* monoclinic sodium cyanamide (C2/m, no. 12), +2% (001) biaxial strain: HSE06 atomic volume 13.4 Å³ per atom
* cubic Nb<sub>3</sub>Se (Pm-3n, no. 223): PBEsol frequency of the lowest Γ-point optical mode (negative values denote imaginary frequencies) 113.5 cm-1
* cubic ordered Zr<sub>0.75</sub>Ti<sub>0.25</sub>O<sub>2</sub> (P-43m, no. 215), at a pressure of 5 GPa: evGW@r2SCAN calculated bandgap 6.23 eV
* monoclinic Ag<sub>2</sub>Co<sub>8</sub>Ni (C2/m, no. 12), cell parameters taken from Rh<sub>2</sub>Co<sub>8</sub>Ni: PBEsol net spin moment 1.23 μB per atom
* orthorhombic CoW<sub>5</sub> (Cmmm, no. 65), under uniaxial strain of -1.5% in the [100] direction: PBEsol cell parameter a 4.285 Å, b lattice parameter 13.04 Å, unit-cell parameter c 3.187 Å, ρ<sub>calc</sub> 18.24 g cm⁻³, average nearest-neighbor distance 2.662 Å, minimum first-shell distance around Co 2.668 Å
* monoclinic Cd<sub>4</sub>S<sub>3</sub>Te<sub>3</sub>Zn<sub>2</sub> (Cm, no. 8), -1% (001) biaxial strain: Stillinger-Weber (force field) E<sub>strain</sub> 1.920 meV atom⁻¹, ⟨σ<sub>∥</sub>⟩ (tension positive) -1.156 GPa
* tetragonal B<sub>2</sub>CaS<sub>4</sub> (I4/m, no. 87): r2SCAN E<sub>form</sub> -1.01 eV atom⁻¹
* hexagonal Co<sub>4</sub>CuPd (P-6, no. 174), cell parameters taken from Co<sub>4</sub>NiCu: HSEsol electronic DOS in a window of about ±0.2 eV centered on the Fermi energy 0.400 states/eV per atom, spin polarization near E<sub>F</sub> -47.24 %, largest local magnetic moment (spin contribution) 2.116 μB
* MgHfN2 (P3m1): PET-MAD-S 1.6 (machine-learned potential) atomic volume 12.4 Å³ per atom
* trigonal AlMg<sub>2</sub>Y<sub>3</sub> (P-3m1, no. 164): HSE12s calculated bandgap 0.00 eV
* monoclinic ordered Y<sub>2</sub>Se<sub>0.5</sub>Te<sub>2.5</sub> (C2/m, no. 12): HISS (remark: doubtful) calculated E<sub>g</sub> (direct) 0.706 eV
* hcp Ru (P63/mmc), +1.5% uniaxial strain along [11-20]: PBEsol+DMFT largest paramagnetic-state d-shell local moment at long times 0.092 μB, largest instantaneous d-shell magnetic moment 1.589 μB, quasiparticle mass enhancement 1/Z 1.191
* Ca2ZrPbO6 (P21/c): r2SCAN strong-absorption onset (α = 10 μm⁻¹) 3.436 eV, reflectance (589 nm) 14.78 %, n(589 nm) 2.249, k at 589 nm 0.000, n(193 nm) 2.464, k at 193 nm 1.237
* trigonal Cl<sub>5</sub>Fr<sub>4</sub>IK<sub>2</sub> (P-3m1, no. 164), at a pressure of 2 GPa: PET-MAD-S 1.6+D3(BJ) (machine-learned potential) (remark: doubtful: it relaxed to a cell whose proportions differ from the given one's by over 8%) atomic volume 36.8 Å³ per atom
* tetragonal LaNSr (P4/nmm, no. 129): PBEsol E<sub>form</sub> -0.80 eV atom⁻¹
* orthorhombic AlCuNb (Imma, no. 74): r2SCAN atomic volume 14.5 Å³ per atom
* orthorhombic CdCsMg<sub>3</sub>P<sub>3</sub> (Pmm2, no. 25), cell parameters taken from CsMg<sub>3</sub>CdAs<sub>3</sub>: r2SCAN (remark: doubtful) effective mass of electrons 0.26 m₀
* trigonal N<sub>2</sub>VZr (P3m1, no. 156), +1% (0001) biaxial strain: MACE-MPA-0 (machine-learned potential) E<sub>strain</sub> 2.274 meV atom⁻¹, ⟨σ<sub>∥</sub>⟩ (tension positive) 3.477 GPa
* rhombohedral Bi<sub>2</sub>CaO<sub>6</sub>Ti (R3, no. 146): HSE06 calculated E<sub>g</sub> (direct) 4.144 eV, median energy of optical transitions 7.080 eV
* monoclinic CoCr<sub>6</sub>Nb<sub>2</sub>NiTa<sub>2</sub> (P2/m, no. 10): HSE06 E<sub>form</sub> 0.57 eV atom⁻¹
* tetragonal Li<sub>2</sub>MgSe<sub>4</sub>Si (I-42m, no. 121): r2SCAN (remark: doubtful) effective mass of electrons 0.28 m₀
* B2 rhodium aluminide, -1.5% (001) biaxial strain: MACE-MPA-0 (machine-learned potential) E<sub>strain</sub> 6.211 meV atom⁻¹, ⟨σ<sub>∥</sub>⟩ (tension positive) -4.890 GPa
* Ga2Al3PAs4 (Imm2): r2SCAN ρ<sub>calc</sub> 4.101 g cm⁻³, average nearest-neighbor distance 2.431 Å, cell parameter a 3.983 Å, b lattice parameter 3.983 Å, unit-cell parameter c 28.13 Å, ⟨d<sub>NN</sub>⟩ (Ga site, 4-fold coordination) 2.438 Å
* tetragonal cesium tetrafluoroaurate (P4/mmm, no. 123): RPA@r2SCAN E<sub>form</sub> -1.56 eV atom⁻¹
* tetragonal CoCu<sub>3</sub>Sc<sub>4</sub> (P4/mmm, no. 123), -1.2% (001) biaxial strain: PBEsol electronic DOS in a window of about ±0.2 eV centered on the Fermi energy 0.740 states/eV per atom, spin polarization near E<sub>F</sub> -1.40 %, spin-orbit-induced magnetic anisotropy energy (positive for an easy axis) 0.001 meV atom⁻¹, uniaxial magnetocrystalline anisotropy constant K<sub>u</sub> (positive for easy axis) 0.014 MJ/m³, orbital part of the moment on the most strongly magnetic element 0.028 μB, ⟨σ<sub>∥</sub>⟩ (tension positive) -1.470 GPa
* tetragonal Bi<sub>2</sub>Ca<sub>4</sub>O (I4/mmm, no. 139), under uniaxial strain of +0.5% in the [100] direction: HSE06 effective mass of electrons 0.24 m₀
* monoclinic Mo<sub>4</sub>ScV (C2/m, no. 12): r2SCAN electronic DOS in a window of about ±0.2 eV centered on the Fermi energy 0.780 states/eV per atom
* tetragonal BaCeMn<sub>2</sub>O<sub>6</sub> (P4/mmm, no. 123): PBEsol electronic DOS in a window of about ±0.2 eV centered on the Fermi energy 0.895 states/eV per atom, spin polarization near E<sub>F</sub> 73.55 %, largest local magnetic moment (spin contribution) 3.237 μB
* LaYO3 (P-6m2), +1.6% biaxial strain in the (0001) plane, other dimensions held: LDA effective mass of electrons 0.52 m₀
* LiZn₂AlSe₄ (I4̄, #82), using the LiCd₂AlSe₄ cell parameters: sX-LDA calculated bandgap 2.42 eV
* rhombohedral Al<sub>3</sub>As<sub>7</sub>Ga<sub>3</sub>In (R3m, no. 160): PBEsol E<sub>form</sub> -0.34 eV atom⁻¹
* tetragonal lead orthogermanate (I4/mmm, no. 139): PBEsol E<sub>form</sub> -1.32 eV atom⁻¹